Calculated properties

Y₃ReB₇ (space group #63), r2SCAN-optimized geometry with lattice parameters a < c < b; HSE06 + Boltzmann transport with a constant mean free path (remark: not checked against measurements); transverse orbital magnetoresistance Δρ/ρ at Bλ = 100 T nm (averaged over three axes) 2.8 %; transverse orbital magnetoresistance Δρ/ρ at Bλ = 1000 T nm (averaged over three axes) 84 %; orbital Δρ∥/ρ0 averaged over three axes at Bℓ = 100 T·nm 1.1 %; orbital Δρ∥/ρ0 averaged over three axes at Bℓ = 1000 T·nm 19 %
gaseous Se(SiMe3)2, name: bis(trimethylsilyl)selenium; ωB97X-D3(BJ); E_ZPE 6.154 eV
aqueous cleavage of the Si-F bond of Si(OSiH3)3-F (a cluster model of fluorinated SiO2) by water (helped by F⁻), associative pathway, 3 additional explicit waters, etchant concentration 1 mol/L; ωB97M-V/C-PCM//B3LYP-D4 (remark: this method missed its lab check; the change with temperature is unreliable); per-bond log10 TST rate (rate in s⁻¹) for 1 M etchant at T = 80 °C 2.9
methylated amorphous SiO₂ with 2.8 Si-CH₃/nm² and 1.4 OH/nm² (model of SiOCH), H2 adsorbed on a full inhibitor layer of pivalic acid (bound by tBuCOOH + OH* → C5H9O2* + H2O; 0.7 per nm²), 1.45 nm² supercell; r2SCAN+rVV10 (remark: one patch of a glass that a learned potential made; the slab may have a lower form); change in the surface-normal dipole moment per cell on adsorption, positive if its positive end is on the vacuum side -0.01 e Å; vibrational zero-point term in the adsorption energy 0.04 eV; harmonic ΔS of adsorption at 250 °C and 1 bar -57 J/(mol K)
0.25 ML O(fcc)/Ir(111)-(2×2), C atom (bonded to 3 H and N; one of 8 alike) of intact adsorbed Hf(NMe2)4, coverage = 0.98/nm2; RPBE ΔSCF on r2SCAN+rVV10 geometries (remark: not checked against measurements); C 1s XPS chemical shift vs. C bonded to 3 H and N in tetrakis(dimethylamido)hafnium vapor with the work function of the adsorbate-free surface added -0.99 eV
H_O in a-GaZnO (Ga:Zn = 2:1), averaged over sites; DD-PBE0 + transition-state theory with r2SCAN prefactors (remark: a learned potential made the glass; not checked against measurements); log10 rate constant (s⁻¹) at 100 °C for M–H → M′–H transfer over the lowest barrier, q = +1 -12.3; log10 rate constant (s⁻¹) at 250 °C for M–H → M′–H transfer over the lowest barrier, q = +1 -5.0; log10 rate constant (s⁻¹) at 400 °C for M–H → M′–H transfer over the lowest barrier, q = +1 -0.9
the gas-phase dissociation Sb(OEt)2 → Sb(OEt) + OEt; CCSD(T)//ωB97X-D3(BJ) (remark: not checked against measurements; a structure keeps a stray imaginary mode); bond strength (BDE, 0 K) 2.90 eV
low-density non-crystalline InGaZnO₄ (mass density 5.24 g/cm³), O atom (of a hydroxyl; neighbours In at 2.22 Å (which has 5 O), In at 2.25 Å (6 O), In at 2.30 Å (5 O); H at 0.969 Å; 0.97 Å from the defect) at interstitial H (charge +1; as a hydroxyl; nearest metals In at 2.6 Å, In at 2.7 Å, In at 2.7 Å, Zn at 2.7 Å and Zn at 3.6 Å), 1 eV broadening applied, energy calibrant: measured ZnO peak; r2SCAN with a full core hole (remark: not checked against measurements; a learned potential made the glass); X-ray absorption cross-section σ at O K-edge peak 1 of 2 1.68 Mb; X-ray absorption cross-section σ at the 2nd of 2 O K-edge peaks 0.83 Mb